Simulation summary

monoclinic ScIn₂AlGa₂N₆ (#8)
functional: SCAN
hole mass (harmonic mean over directions): 0.706 m_e

hexagonal ZnF₂ (#180)
functional: PBEsol
hole mass (harmonic mean over directions): 1.988 m_e

trigonal K₃MgCd₂F₉ (#164)
functional: PBEsol
remark: doubtful
hole mass (harmonic mean over directions): 1.981 m_e

rhombohedral ordered MgSi₀.₅Ge₀.₅O₃ (#146)
functional: PW91
hole mass (harmonic mean over directions): 2.237 m_e